Calculated properties

We ran a mean-field microkinetic model on r2SCAN+rVV10//rev-vdW-DF2 (worse than guessing on published processes) on two-step molybdenum thermal ALD on a Mo(110) substrate with a MoO$_{2}$(acac)2–CH$_{3}$OH pulse sequence (doses: 10 Pa for 2 s then 100 Pa for 10 s, with 5 s purges, acac: acetylacetonate) (remark: this model missed its lab check; the model has no sink for the precursor's carbon, so any that stays limits growth; no growth of Mo, with solid C favoured; that may be false, as this functional puts deposition too far uphill) and found that its net per-cycle Mo growth at 100 °C is 0.00 atoms/nm², its net per-cycle Mo growth at 200 °C is 0.00 atoms/nm², its net per-cycle Mo growth at 300 °C is 0.00 atoms/nm² and its net per-cycle Mo growth at 400 °C is 0.00 atoms/nm². When thermal-mode ALD of MoSi$_{2}$, step 1 MoBr$_{4}$, step 2 SiHCl$_{3}$, step 3 H$_{2}$, on the Si-terminated tetragonal MoSi$_{2}$(112) growth surface (doses: 10 Pa for 2 s then 100 Pa for 10 s then 100 Pa for 10 s, with 5 s purges) is calculated with a mean-field microkinetic model on optB88-vdW//rev-vdW-DF2 (worse than guessing on published processes) (remark: this model missed its lab check; growth from the precursor alone may be false; no growth of MoSi2; that may be false, as this functional puts deposition too far uphill; not yet steady), the net per-cycle Mo growth at 300 °C is 0.086 atoms/nm² and the net per-cycle Si growth at 300 °C is 0.00 atoms/nm².